Computed values

PBEsol gives a two-dimensional structure of Ta3Te5S (remark: doubtful: the cell and its end members may not have kept one structure) a mixing enthalpy ΔH_mix with respect to TaS2 and TaTe2 in the same 2D structure of 8.339 meV atom⁻¹.